Relaxed structures from a DFT study of the reaction O-Zr(C5H5)(NMe2)(OH)* + H2O → O-Zr(C5H5)(OH)2* + HNMe2 (co-reactant's ligand exchange; following O-H* + ZrCp(NMe2)3 → O-Zr(C5H5)(NMe2)2* + HNMe2 and then O-Zr(C5H5)(NMe2)2* + H2O → O-Zr(C5H5)(NMe2)(OH)* + HNMe2; the grafted Zr is bonded to one O of the surface) on α-cristobalite SiO2(101) with 4.9 single silanols per nm²

They can include metastable forms, forms that only their symmetry keeps from distorting, and reference structures, such as a clean host or a free molecule. Many lattices were held, and may come from another functional. Learned potentials proposed many of the starting structures, and made any amorphous part.

A slab (7 C, 29 H, 1 N, 66 O, 32 Si and 1 Zr atoms), relaxed in r2SCAN+rVV10 with the first 40 atoms held:
136
Lattice="12.8567 0 0 -2.0524 12.6918 0 0 0 25" pbc="T T F"
H 7.08 2.814 6
H 3.353 5.987 6
H -0.375 9.16 6
H 8.755 12.333 6
H 1.73 0.184 6.474
H 10.859 3.357 6.474
H 7.132 6.53 6.474
H 3.405 9.703 6.474
O 5.86 1.102 7.332
O 2.133 4.275 7.332
O 11.262 7.448 7.332
O 7.535 10.621 7.332
Si 6.589 2.542 7.355
Si 2.862 5.715 7.355
Si -0.866 8.888 7.355
Si 8.264 12.061 7.355
Si 2.254 0.294 7.843
O 9.266 0.518 7.774
Si 11.383 3.467 7.843
O 5.539 3.691 7.774
Si 7.656 6.64 7.843
O 1.812 6.864 7.774
Si 3.929 9.813 7.843
O 10.942 10.037 7.774
O 0 2.816 7.898
O 9.129 5.989 7.898
O 5.402 9.162 7.898
O 1.675 12.335 7.898
Si 5.232 0.017 8.345
O 2.383 1.84 8.29
Si 1.505 3.19 8.345
O 11.512 5.013 8.29
Si 10.634 6.363 8.345
O 7.785 8.186 8.29
Si 6.907 9.536 8.345
O 4.058 11.358 8.29
O 7.806 2.577 8.414
O 4.078 5.75 8.414
O 0.351 8.923 8.414
O 9.48 12.096 8.414
Si 9.105 1.723 8.836
Si 10.769 11.237 8.846
O 10.413 2.672 8.866
Si 5.381 4.892 8.853
O 6.68 5.852 8.865
Si 1.648 8.063 8.854
O 2.954 9.017 8.87
O -0.773 12.182 8.872
O 1.599 3.809 9.837
O 10.714 7.032 9.808
O 6.91 10.163 9.84
O 5.256 0.582 9.859
O 8.886 1.149 10.322
O 1.449 7.458 10.342
O 10.451 10.678 10.326
O 5.224 4.311 10.352
O 9.307 5.295 11.143
Si 10.078 6.711 11.246
O 0.319 2.036 11.251
Si 1.024 3.492 11.308
Si 6.354 9.945 11.34
Si 4.716 0.358 11.367
O 5.551 8.536 11.37
O 1.899 11.632 11.481
O 9.037 7.873 11.638
O 3.695 1.566 11.705
O -0.069 4.631 11.662
O -0.278 10.13 11.684
Si 9.518 1.363 11.79
Si 11.107 10.77 11.797
O 5.392 11.156 11.782
O 10.974 0.667 11.855
Si 5.773 4.508 11.864
Si 1.971 7.618 11.866
O 3.461 7.015 12.027
O 7.258 3.895 12.053
O 9.699 2.924 12.171
O 5.879 6.077 12.247
Si 12.488 1.012 12.286
Si 8.806 4.265 12.293
O 2.043 9.159 12.32
O -1.618 12.303 12.316
O 5.932 0.457 12.428
O 11.249 6.678 12.362
Si 4.98 7.412 12.384
O 7.587 9.925 12.391
Si 1.144 10.508 12.372
O 2.166 3.531 12.453
O 8.541 0.668 12.847
Si 3.512 2.704 12.844
Si -0.308 5.8 12.751
O 0.976 6.778 12.836
Si 8.858 9.01 12.774
O 10.179 9.948 12.845
O 4.769 3.727 12.853
Si 5.225 12.352 12.88
O 12.544 1.774 13.736
O 9.02 4.963 13.756
O 5.018 7.968 13.923
O 0.85 10.973 13.874
H 9.928 4.933 14.094
O -0.675 5.125 14.193
O 8.544 8.308 14.209
O 3.299 2.062 14.315
H -0.286 4.254 14.343
H 8.743 7.365 14.269
H 5.889 8.189 14.276
H 12.028 1.369 14.439
O 5.161 11.868 14.404
H 4.498 11.124 14.601
H 3.98 1.484 14.719
H 3.708 9.29 14.679
O 3.4 10.179 14.904
H -1.633 11.604 14.96
H 2.131 0.49 15.141
H 1.07 7.77 15.358
H 5.657 0.032 15.537
Zr 1.695 10.946 15.672
O 4.714 0.02 15.769
C -1.488 12.148 15.894
H 12.71 0.291 15.952
N -0.105 12.63 15.983
H -1.043 9.247 16.078
C 1.039 8.475 16.18
C -0.072 9.259 16.555
H -1.712 11.485 16.73
H 3.111 8.388 16.987
C 2.114 8.801 17.039
C 2.109 0.855 17.124
H 3.131 1.231 17.141
H 1.413 1.7 17.054
C 0.319 10.073 17.646
C 1.674 9.789 17.948
H 1.907 0.319 18.054
H -0.311 10.764 18.188
H 2.261 10.242 18.736

A slab (7 C, 29 H, 1 N, 66 O, 32 Si and 1 Zr atoms), relaxed in r2SCAN+rVV10 with the first 40 atoms held:
136
Lattice="12.8567 0 0 -2.0524 12.6918 0 0 0 25" pbc="T T F"
H 7.08 2.814 6
H 3.353 5.987 6
H -0.375 9.16 6
H 8.755 12.333 6
H 1.73 0.184 6.474
H 10.859 3.357 6.474
H 7.132 6.53 6.474
H 3.405 9.703 6.474
O 5.86 1.102 7.332
O 2.133 4.275 7.332
O 11.262 7.448 7.332
O 7.535 10.621 7.332
Si 6.589 2.542 7.355
Si 2.862 5.715 7.355
Si -0.866 8.888 7.355
Si 8.264 12.061 7.355
Si 2.254 0.294 7.843
O 9.266 0.518 7.774
Si 11.383 3.467 7.843
O 5.539 3.691 7.774
Si 7.656 6.64 7.843
O 1.812 6.864 7.774
Si 3.929 9.813 7.843
O 10.942 10.037 7.774
O 0 2.816 7.898
O 9.129 5.989 7.898
O 5.402 9.162 7.898
O 1.675 12.335 7.898
Si 5.232 0.017 8.345
O 2.383 1.84 8.29
Si 1.505 3.19 8.345
O 11.512 5.013 8.29
Si 10.634 6.363 8.345
O 7.785 8.186 8.29
Si 6.907 9.536 8.345
O 4.058 11.358 8.29
O 7.806 2.577 8.414
O 4.078 5.75 8.414
O 0.351 8.923 8.414
O 9.48 12.096 8.414
Si 10.779 11.24 8.846
Si 9.109 1.722 8.852
O 10.41 2.679 8.864
Si 5.376 4.89 8.859
O 6.679 5.847 8.866
Si 1.645 8.064 8.851
O 2.956 9.012 8.869
O -0.772 12.191 8.868
O 5.314 0.645 9.829
O 1.541 3.847 9.815
O 10.675 7.017 9.818
O 6.89 10.108 9.861
O 1.378 7.493 10.336
O 10.551 10.678 10.341
O 8.952 1.157 10.355
O 5.187 4.309 10.358
O 0.127 2.141 11.21
O 9.187 5.363 11.199
O 1.85 11.636 11.226
Si 4.66 0.372 11.274
Si 0.887 3.57 11.256
Si 10.005 6.758 11.254
Si 6.307 9.935 11.36
O 5.508 8.536 11.502
O 3.6 1.562 11.563
O -0.148 4.752 11.618
O 9.004 7.974 11.608
O 5.342 11.183 11.696
Si -1.735 10.87 11.842
Si 9.443 1.403 11.881
Si 5.666 4.499 11.897
O 3.378 6.989 11.946
Si 1.918 7.659 11.852
O -0.269 10.224 11.964
O 10.909 0.772 12.142
O 7.153 3.906 12.115
O 9.576 2.977 12.233
Si 8.691 4.322 12.346
O 5.752 6.054 12.309
O 2.07 9.211 12.276
Si 1.258 10.611 12.337
O -1.613 12.428 12.257
O 5.781 0.413 12.44
Si 12.464 1.118 12.362
O 2.061 3.579 12.37
O 11.159 6.746 12.386
O 7.536 9.982 12.421
Si 4.857 7.397 12.462
Si 3.364 2.68 12.709
O 8.38 0.68 12.846
O 4.641 3.66 12.84
Si -0.38 5.885 12.754
O 0.889 6.882 12.839
Si 8.847 9.101 12.756
O 10.123 10.087 12.846
Si 5.098 12.317 12.835
O -0.137 1.811 13.821
O 8.895 5.037 13.802
O 1.388 11.298 13.791
O 4.739 7.849 14
H 3.179 0.935 14.052
H 0.795 1.84 14.091
O 2.979 1.883 14.091
H 9.799 5.014 14.149
O -0.732 5.17 14.177
H 8.617 7.433 14.239
O 8.663 8.398 14.218
H -0.411 4.269 14.304
O 5.002 11.631 14.285
H 5.406 8.432 14.494
H 3.371 8.407 14.937
H 6.011 10.279 14.962
H 4.261 11.773 14.979
H 7.18 9.233 15.094
H -1.302 9.84 15.118
O 6.256 9.408 15.337
O 2.762 8.992 15.434
Zr 1.775 10.599 15.644
H 4.42 1.033 15.823
H -0.923 12.399 15.828
C -0.725 10.183 15.968
H 6.12 1.166 16.282
C -0.527 11.535 16.348
N 3.303 11.886 16.316
C 5.182 0.631 16.495
H 0.017 8.285 16.871
C -0.043 9.365 16.898
H 4.412 10.291 17.148
H 5.229 11.859 17.195
C 4.254 11.361 17.298
H 4.888 0.877 17.525
C 0.287 11.553 17.501
C 0.594 10.209 17.839
H 0.623 12.434 18.032
H 3.901 11.53 18.325
H 1.21 9.886 18.669

A slab (7 C, 29 H, 1 N, 66 O, 32 Si and 1 Zr atoms), relaxed in r2SCAN+rVV10 with the first 40 atoms held:
136
Lattice="12.8567 0 0 -2.0524 12.6918 0 0 0 25" pbc="T T F"
H 7.08 2.814 6
H 3.353 5.987 6
H -0.375 9.16 6
H 8.755 12.333 6
H 1.73 0.184 6.474
H 10.859 3.357 6.474
H 7.132 6.53 6.474
H 3.405 9.703 6.474
O 5.86 1.102 7.332
O 2.133 4.275 7.332
O 11.262 7.448 7.332
O 7.535 10.621 7.332
Si 6.589 2.542 7.355
Si 2.862 5.715 7.355
Si -0.866 8.888 7.355
Si 8.264 12.061 7.355
Si 2.254 0.294 7.843
O 9.266 0.518 7.774
Si 11.383 3.467 7.843
O 5.539 3.691 7.774
Si 7.656 6.64 7.843
O 1.812 6.864 7.774
Si 3.929 9.813 7.843
O 10.942 10.037 7.774
O 0 2.816 7.898
O 9.129 5.989 7.898
O 5.402 9.162 7.898
O 1.675 12.335 7.898
Si 5.232 0.017 8.345
O 2.383 1.84 8.29
Si 1.505 3.19 8.345
O 11.512 5.013 8.29
Si 10.634 6.363 8.345
O 7.785 8.186 8.29
Si 6.907 9.536 8.345
O 4.058 11.358 8.29
O 7.806 2.577 8.414
O 4.078 5.75 8.414
O 0.351 8.923 8.414
O 9.48 12.096 8.414
Si 10.773 11.24 8.839
Si 9.11 1.722 8.851
O 10.41 2.679 8.864
Si 5.377 4.892 8.861
O 6.682 5.846 8.866
Si 1.645 8.064 8.851
O 2.956 9.011 8.87
O -0.772 12.185 8.87
O 5.294 0.648 9.835
O 1.554 3.834 9.82
O 10.695 7.009 9.819
O 6.915 10.105 9.861
O 1.389 7.49 10.339
O 10.476 10.666 10.316
O 8.958 1.153 10.354
O 5.191 4.335 10.371
O 0.171 2.088 11.204
O 9.24 5.308 11.182
O 1.885 11.568 11.162
Si 4.67 0.316 11.288
Si 0.921 3.522 11.263
Si 10.035 6.715 11.252
O 5.559 8.468 11.449
Si 6.339 9.88 11.354
O -0.131 4.69 11.633
O 9.014 7.909 11.613
O 3.606 1.473 11.676
O 5.351 11.102 11.71
O -0.287 10.147 11.776
Si -1.749 10.819 11.79
Si 9.467 1.37 11.878
Si 5.677 4.491 11.913
Si 1.925 7.638 11.858
O 3.395 6.996 11.959
O 10.936 0.744 12.122
O 7.173 3.91 12.103
Si 1.201 10.575 12.248
O -1.601 12.363 12.235
O 9.582 2.936 12.263
Si 8.715 4.295 12.342
O 2.035 9.183 12.322
O 5.809 0.319 12.439
Si 12.498 1.064 12.351
O 2.094 3.532 12.374
O 5.741 6.031 12.392
O 11.191 6.707 12.385
O 7.558 9.916 12.431
Si 4.875 7.4 12.469
O 8.417 0.618 12.834
Si 3.388 2.642 12.776
O 4.678 3.614 12.841
Si -0.358 5.83 12.758
O 0.916 6.824 12.839
Si 8.874 9.039 12.758
O 10.155 10.022 12.829
Si 5.141 12.256 12.833
O 1.173 11.324 13.663
O -0.103 1.744 13.814
O 8.924 5.033 13.788
O 4.748 7.975 13.97
H 0.825 1.751 14.105
O 2.974 2.012 14.221
H 9.82 4.975 14.152
O -0.706 5.13 14.188
H 8.704 7.357 14.228
O 8.719 8.325 14.218
H -0.701 8.875 14.196
H -0.383 4.23 14.318
O 5.107 11.657 14.331
H 3.355 1.179 14.543
H 5.488 8.435 14.474
H 4.374 11.058 14.636
H 3.641 9.176 15.011
H 7.326 9.093 15.148
H 6.282 10.25 15.089
C -0.367 9.071 15.207
O 6.419 9.34 15.401
O 3.306 10.025 15.35
H 1.253 7.573 15.498
Zr 1.486 10.763 15.554
H -1.679 10.764 15.821
C 0.653 8.379 15.899
C -0.886 10.07 16.07
H 3.642 12.631 16.211
H 4.944 1.534 16.346
N 1.536 12.599 16.488
C 4.904 0.501 16.721
H 2.544 1.697 16.882
H 1.564 0.227 16.966
C 2.55 0.641 17.187
C 0.773 8.954 17.187
C -0.184 9.994 17.297
H 5.148 0.527 17.793
H 1.482 8.66 17.949
H -0.339 10.624 18.161
H 2.7 0.613 18.277

A slab (7 C, 29 H, 1 N, 66 O, 32 Si and 1 Zr atoms), relaxed in r2SCAN+rVV10 with the first 40 atoms held:
136
Lattice="12.8567 0 0 -2.0524 12.6918 0 0 0 25" pbc="T T F"
H 7.08 2.814 6
H 3.353 5.987 6
H -0.375 9.16 6
H 8.755 12.333 6
H 1.73 0.184 6.474
H 10.859 3.357 6.474
H 7.132 6.53 6.474
H 3.405 9.703 6.474
O 5.86 1.102 7.332
O 2.133 4.275 7.332
O 11.262 7.448 7.332
O 7.535 10.621 7.332
Si 6.589 2.542 7.355
Si 2.862 5.715 7.355
Si -0.866 8.888 7.355
Si 8.264 12.061 7.355
Si 2.254 0.294 7.843
O 9.266 0.518 7.774
Si 11.383 3.467 7.843
O 5.539 3.691 7.774
Si 7.656 6.64 7.843
O 1.812 6.864 7.774
Si 3.929 9.813 7.843
O 10.942 10.037 7.774
O 0 2.816 7.898
O 9.129 5.989 7.898
O 5.402 9.162 7.898
O 1.675 12.335 7.898
Si 5.232 0.017 8.345
O 2.383 1.84 8.29
Si 1.505 3.19 8.345
O 11.512 5.013 8.29
Si 10.634 6.363 8.345
O 7.785 8.186 8.29
Si 6.907 9.536 8.345
O 4.058 11.358 8.29
O 7.806 2.577 8.414
O 4.078 5.75 8.414
O 0.351 8.923 8.414
O 9.48 12.096 8.414
Si 9.111 1.722 8.849
Si 10.771 11.236 8.848
O 10.409 2.681 8.863
Si 5.379 4.892 8.854
O 6.68 5.85 8.865
Si 1.651 8.067 8.852
O 2.956 9.019 8.868
O -0.773 12.182 8.87
O 5.253 0.618 9.843
O 1.556 3.831 9.823
O 10.688 7.017 9.816
O 6.895 10.162 9.838
O 1.46 7.488 10.35
O 10.472 10.661 10.326
O 8.965 1.149 10.35
O 5.201 4.316 10.353
O 0.199 2.073 11.216
O 9.225 5.329 11.18
Si 10.02 6.736 11.249
Si 4.636 0.374 11.317
Si 0.916 3.525 11.266
Si 6.302 9.935 11.321
O 1.811 11.644 11.337
O 5.513 8.519 11.35
O 3.619 1.587 11.649
O -0.161 4.682 11.608
O 8.998 7.928 11.605
O 5.304 11.133 11.732
O -0.323 10.126 11.826
Si 11.07 10.794 11.821
Si 9.481 1.384 11.869
Si 5.701 4.51 11.883
Si 1.936 7.662 11.886
O 10.945 0.758 12.123
O 7.182 3.905 12.104
O 3.416 7.06 12.113
O 9.602 2.954 12.234
Si 8.724 4.302 12.336
O 5.808 6.075 12.275
O 2.013 9.208 12.346
O -1.624 12.339 12.263
O 5.822 0.425 12.414
Si 12.508 1.058 12.364
O 2.07 3.579 12.397
O 11.182 6.717 12.378
Si 4.951 7.434 12.415
O 7.512 9.949 12.394
Si 1.138 10.582 12.367
Si -0.372 5.824 12.734
O 8.424 0.648 12.828
Si 3.394 2.724 12.785
O 4.67 3.721 12.844
O 0.914 6.803 12.809
Si 8.795 9.042 12.762
Si 5.124 12.32 12.826
O 10.1 9.998 12.852
O -0.086 1.743 13.824
O 8.94 5.019 13.79
O 1.046 11.198 13.838
O 5.071 8.027 13.937
H 0.84 1.737 14.118
H 9.842 4.965 14.141
H -0.344 8.645 14.072
O 3.053 2.062 14.223
O -0.723 5.122 14.163
O 8.449 8.31 14.175
H -0.38 4.231 14.304
H 8.718 7.386 14.261
H 5.974 8.178 14.253
O 5.012 11.815 14.354
H 3.688 1.405 14.586
H 4.471 11.035 14.656
H 5.674 0.063 15.08
C -0.037 8.747 15.102
H 1.783 7.479 15.223
H 3.811 9.155 15.16
O 4.732 0.168 15.33
O 3.458 10.012 15.437
C 1.084 8.147 15.707
Zr 1.577 10.64 15.692
H -1.565 10.157 15.899
C -0.68 9.556 16.069
H 2.057 0.237 16.159
H 4.622 0.141 16.327
C 1.126 8.567 17.064
C 2.332 0.13 17.221
C 0.024 9.42 17.289
N 1.458 11.982 17.365
H 2.497 1.15 17.599
H -0.598 12.408 17.745
H 1.873 8.283 17.793
H -0.229 9.9 18.223
C 1.786 11.725 18.749
H 2.626 11.027 18.82
H 0.941 11.297 19.316
H 2.081 12.649 19.267

A slab (7 C, 29 H, 1 N, 66 O, 32 Si and 1 Zr atoms), relaxed in r2SCAN+rVV10 with the first 40 atoms held:
136
Lattice="12.8567 0 0 -2.0524 12.6918 0 0 0 25" pbc="T T F"
H 7.08 2.814 6
H 3.353 5.987 6
H -0.375 9.16 6
H 8.755 12.333 6
H 1.73 0.184 6.474
H 10.859 3.357 6.474
H 7.132 6.53 6.474
H 3.405 9.703 6.474
O 5.86 1.102 7.332
O 2.133 4.275 7.332
O 11.262 7.448 7.332
O 7.535 10.621 7.332
Si 6.589 2.542 7.355
Si 2.862 5.715 7.355
Si -0.866 8.888 7.355
Si 8.264 12.061 7.355
Si 2.254 0.294 7.843
O 9.266 0.518 7.774
Si 11.383 3.467 7.843
O 5.539 3.691 7.774
Si 7.656 6.64 7.843
O 1.812 6.864 7.774
Si 3.929 9.813 7.843
O 10.942 10.037 7.774
O 0 2.816 7.898
O 9.129 5.989 7.898
O 5.402 9.162 7.898
O 1.675 12.335 7.898
Si 5.232 0.017 8.345
O 2.383 1.84 8.29
Si 1.505 3.19 8.345
O 11.512 5.013 8.29
Si 10.634 6.363 8.345
O 7.785 8.186 8.29
Si 6.907 9.536 8.345
O 4.058 11.358 8.29
O 7.806 2.577 8.414
O 4.078 5.75 8.414
O 0.351 8.923 8.414
O 9.48 12.096 8.414
Si 10.773 11.24 8.839
Si 9.11 1.722 8.851
O 10.41 2.679 8.864
Si 5.377 4.892 8.862
O 6.682 5.847 8.866
Si 1.645 8.064 8.851
O 2.957 9.012 8.87
O -0.772 12.185 8.87
O 5.295 0.652 9.834
O 1.552 3.835 9.82
O 10.696 7.009 9.819
O 6.919 10.102 9.861
O 1.391 7.488 10.338
O 10.476 10.665 10.315
O 8.961 1.155 10.355
O 5.189 4.336 10.371
O 1.884 11.57 11.149
O 0.175 2.089 11.208
O 9.245 5.304 11.182
Si 4.67 0.316 11.286
Si 0.925 3.524 11.266
Si 10.037 6.713 11.251
Si 6.341 9.878 11.353
O 5.561 8.466 11.451
O -0.125 4.693 11.641
O 9.013 7.906 11.612
O 3.608 1.471 11.681
O 5.352 11.101 11.703
O -0.287 10.146 11.774
Si -1.748 10.818 11.789
Si 9.469 1.37 11.879
Si 5.678 4.488 11.913
Si 1.927 7.641 11.856
O 3.396 6.996 11.962
O 10.939 0.745 12.123
O 7.176 3.909 12.096
Si 1.203 10.578 12.238
O -1.601 12.361 12.235
O 9.583 2.936 12.27
Si 8.716 4.295 12.342
O 2.04 9.188 12.313
O 5.81 0.312 12.438
Si 12.501 1.064 12.354
O 2.101 3.534 12.373
O 5.742 6.028 12.394
O 11.192 6.708 12.385
O 7.559 9.915 12.431
Si 4.877 7.398 12.471
O 8.418 0.617 12.833
Si 3.391 2.64 12.781
O 4.684 3.609 12.844
Si -0.355 5.837 12.761
O 0.915 6.835 12.841
Si 8.875 9.037 12.756
O 10.156 10.019 12.827
Si 5.144 12.253 12.828
O 1.181 11.332 13.65
O -0.099 1.739 13.819
O 8.918 5.037 13.787
O 4.752 7.973 13.972
H 0.83 1.752 14.106
O 2.971 2.017 14.225
H 9.813 4.985 14.154
O -0.703 5.144 14.195
H 8.7 7.355 14.224
O 8.72 8.323 14.216
H -0.734 8.943 14.226
H -0.373 4.247 14.334
O 5.116 11.645 14.323
H 5.493 8.429 14.478
H 3.358 1.196 14.572
H 4.384 11.041 14.621
H 3.644 9.168 14.983
H 6.284 10.24 15.094
C -0.381 9.138 15.23
H 7.328 9.084 15.157
O 3.314 10.019 15.324
O 6.421 9.33 15.41
H 1.214 7.612 15.507
Zr 1.511 10.793 15.541
C 0.636 8.433 15.911
H -1.651 10.861 15.854
C -0.867 10.153 16.094
H 3.705 12.637 16.093
H 5.044 1.551 16.281
N 1.61 12.641 16.451
C 4.998 0.513 16.642
H 2.678 1.76 16.905
H 1.664 0.313 17.006
C 2.668 0.7 17.196
C 0.787 9.012 17.194
C -0.148 10.071 17.312
H 5.284 0.518 17.704
H 1.503 8.709 17.947
H -0.28 10.707 18.176
H 2.857 0.654 18.28

A slab (7 C, 27 H, 1 N, 65 O, 32 Si and 1 Zr atoms), relaxed in r2SCAN+rVV10 with the first 40 atoms held:
133
Lattice="12.8567 0 0 -2.0524 12.6918 0 0 0 25" pbc="T T F"
H 7.08 2.814 6
H 3.353 5.987 6
H -0.375 9.16 6
H 8.755 12.333 6
H 1.73 0.184 6.474
H 10.859 3.357 6.474
H 7.132 6.53 6.474
H 3.405 9.703 6.474
O 5.86 1.102 7.332
O 2.133 4.275 7.332
O 11.262 7.448 7.332
O 7.535 10.621 7.332
Si 6.589 2.542 7.355
Si 2.862 5.715 7.355
Si -0.866 8.888 7.355
Si 8.264 12.061 7.355
Si 2.254 0.294 7.843
O 9.266 0.518 7.774
Si 11.383 3.467 7.843
O 5.539 3.691 7.774
Si 7.656 6.64 7.843
O 1.812 6.864 7.774
Si 3.929 9.813 7.843
O 10.942 10.037 7.774
O 0 2.816 7.898
O 9.129 5.989 7.898
O 5.402 9.162 7.898
O 1.675 12.335 7.898
Si 5.232 0.017 8.345
O 2.383 1.84 8.29
Si 1.505 3.19 8.345
O 11.512 5.013 8.29
Si 10.634 6.363 8.345
O 7.785 8.186 8.29
Si 6.907 9.536 8.345
O 4.058 11.358 8.29
O 7.806 2.577 8.414
O 4.078 5.75 8.414
O 0.351 8.923 8.414
O 9.48 12.096 8.414
Si 9.11 1.722 8.848
Si 10.772 11.238 8.848
O 10.409 2.68 8.863
Si 5.378 4.891 8.856
O 6.68 5.848 8.867
Si 1.65 8.065 8.853
O 2.956 9.017 8.868
O -0.773 12.185 8.869
O 5.281 0.643 9.835
O 1.545 3.831 9.823
O 10.679 7.011 9.82
O 6.9 10.149 9.839
O 8.954 1.149 10.346
O 10.489 10.671 10.332
O 5.185 4.312 10.354
O 1.45 7.487 10.351
O 0.149 2.104 11.221
O 9.194 5.344 11.192
O 1.803 11.625 11.197
Si 4.635 0.351 11.286
Si 0.897 3.541 11.265
Si 9.999 6.746 11.252
Si 6.286 9.938 11.316
O 5.502 8.515 11.362
O 3.593 1.543 11.634
O -0.15 4.722 11.613
O 8.989 7.951 11.6
O 5.29 11.15 11.676
Si 11.06 10.825 11.835
Si 9.441 1.387 11.873
Si 5.672 4.495 11.89
Si 1.919 7.676 11.889
O -0.328 10.168 11.885
O 10.906 0.759 12.135
O 7.157 3.903 12.11
O 3.392 7.063 12.127
O 9.577 2.959 12.229
Si 8.698 4.306 12.341
O 5.766 6.057 12.292
O 2.016 9.228 12.32
Si 1.172 10.617 12.302
O -1.648 12.375 12.27
O 5.764 0.36 12.442
Si 12.464 1.085 12.369
O 2.063 3.568 12.386
O 11.155 6.726 12.388
Si 4.931 7.432 12.423
O 7.49 9.961 12.396
Si -0.386 5.854 12.745
O 8.367 0.663 12.817
Si 3.37 2.683 12.76
O 4.647 3.675 12.841
O 0.88 6.86 12.833
Si 8.778 9.063 12.761
Si 5.1 12.289 12.829
O 10.08 10.027 12.851
O 1.219 11.328 13.738
O -0.14 1.78 13.826
O 8.91 5.016 13.799
O 5.055 8.024 13.945
H 0.783 1.772 14.128
O 2.99 2.001 14.193
H 9.807 4.957 14.158
O -0.719 5.14 14.172
O 8.44 8.33 14.174
H -0.674 8.885 14.217
H -0.408 4.233 14.286
H 8.722 7.412 14.27
H 5.954 8.212 14.251
O 5.087 11.699 14.316
H 3.337 1.122 14.401
H 4.461 11.006 14.631
H 3.819 9.112 15.081
C -0.317 9.027 15.229
H 1.283 7.49 15.414
O 3.407 9.933 15.393
Zr 1.576 10.657 15.6
C 0.707 8.287 15.866
H -1.586 10.71 15.954
H 3.629 12.569 16.017
H 4.874 1.432 16.238
C -0.8 9.991 16.15
C 4.945 0.407 16.631
N 1.591 12.436 16.614
H 2.58 1.508 17.046
C 0.865 8.799 17.175
H 1.69 0.007 17.346
C 2.676 0.473 17.404
C -0.071 9.847 17.355
H 5.351 0.47 17.652
H 1.587 8.46 17.906
H -0.194 10.437 18.252
H 2.973 0.521 18.464

A slab (7 C, 27 H, 1 N, 65 O, 32 Si and 1 Zr atoms), relaxed in r2SCAN+rVV10 with the first 40 atoms held:
133
Lattice="12.8567 0 0 -2.0524 12.6918 0 0 0 25" pbc="T T F"
H 7.08 2.814 6
H 3.353 5.987 6
H -0.375 9.16 6
H 8.755 12.333 6
H 1.73 0.184 6.474
H 10.859 3.357 6.474
H 7.132 6.53 6.474
H 3.405 9.703 6.474
O 5.86 1.102 7.332
O 2.133 4.275 7.332
O 11.262 7.448 7.332
O 7.535 10.621 7.332
Si 6.589 2.542 7.355
Si 2.862 5.715 7.355
Si -0.866 8.888 7.355
Si 8.264 12.061 7.355
Si 2.254 0.294 7.843
O 9.266 0.518 7.774
Si 11.383 3.467 7.843
O 5.539 3.691 7.774
Si 7.656 6.64 7.843
O 1.812 6.864 7.774
Si 3.929 9.813 7.843
O 10.942 10.037 7.774
O 0 2.816 7.898
O 9.129 5.989 7.898
O 5.402 9.162 7.898
O 1.675 12.335 7.898
Si 5.232 0.017 8.345
O 2.383 1.84 8.29
Si 1.505 3.19 8.345
O 11.512 5.013 8.29
Si 10.634 6.363 8.345
O 7.785 8.186 8.29
Si 6.907 9.536 8.345
O 4.058 11.358 8.29
O 7.806 2.577 8.414
O 4.078 5.75 8.414
O 0.351 8.923 8.414
O 9.48 12.096 8.414
Si 9.11 1.722 8.848
Si 10.772 11.238 8.847
O 10.409 2.681 8.864
Si 5.378 4.891 8.855
O 6.68 5.848 8.867
Si 1.65 8.065 8.853
O 2.956 9.017 8.869
O -0.773 12.185 8.869
O 5.28 0.645 9.835
O 1.547 3.83 9.824
O 10.68 7.012 9.82
O 6.901 10.148 9.84
O 8.955 1.147 10.346
O 10.486 10.67 10.331
O 5.186 4.312 10.354
O 1.452 7.485 10.351
O 0.149 2.103 11.222
O 9.194 5.344 11.192
O 1.804 11.624 11.192
Si 4.635 0.351 11.286
Si 0.899 3.539 11.266
Si 10 6.746 11.252
Si 6.287 9.938 11.316
O 5.504 8.515 11.365
O 3.593 1.541 11.639
O -0.147 4.72 11.615
O 8.991 7.951 11.601
O 5.292 11.151 11.675
Si 11.06 10.823 11.833
Si 9.443 1.386 11.872
Si 5.674 4.494 11.889
Si 1.921 7.675 11.888
O -0.328 10.165 11.878
O 10.907 0.758 12.138
O 7.158 3.902 12.111
O 3.394 7.063 12.129
O 9.579 2.959 12.225
Si 8.7 4.305 12.34
O 5.767 6.057 12.292
O 2.017 9.228 12.316
Si 1.171 10.616 12.296
O -1.646 12.372 12.268
O 5.765 0.358 12.44
Si 12.466 1.083 12.37
O 2.063 3.564 12.389
O 11.157 6.725 12.387
Si 4.933 7.431 12.425
O 7.492 9.963 12.396
Si -0.384 5.854 12.745
O 8.368 0.664 12.817
Si 3.372 2.683 12.765
O 4.649 3.676 12.841
O 0.882 6.86 12.833
Si 8.779 9.063 12.761
Si 5.101 12.289 12.827
O 10.082 10.026 12.851
O 1.218 11.328 13.729
O -0.135 1.775 13.828
O 8.913 5.011 13.799
O 5.058 8.02 13.948
H 0.788 1.769 14.126
O 2.994 2.009 14.202
H 9.813 4.957 14.153
O -0.719 5.142 14.173
O 8.439 8.33 14.174
H -0.656 8.874 14.211
H -0.403 4.236 14.29
H 8.721 7.412 14.271
H 5.957 8.209 14.252
O 5.088 11.699 14.315
H 3.361 1.143 14.434
H 4.462 11.006 14.626
H 3.824 9.112 15.078
C -0.309 9.032 15.224
O 3.407 9.932 15.384
H 1.285 7.495 15.452
Zr 1.585 10.671 15.592
C 0.707 8.302 15.883
H -1.581 10.73 15.903
C -0.798 10.014 16.122
H 3.692 12.553 16.079
H 4.958 1.432 16.263
N 1.629 12.462 16.591
C 4.995 0.407 16.66
H 2.641 1.553 17.013
C 0.853 8.837 17.185
H 1.709 0.069 17.257
C -0.083 9.889 17.337
C 2.702 0.511 17.358
H 5.356 0.468 17.698
H 1.568 8.51 17.929
H -0.218 10.494 18.222
H 2.963 0.536 18.428
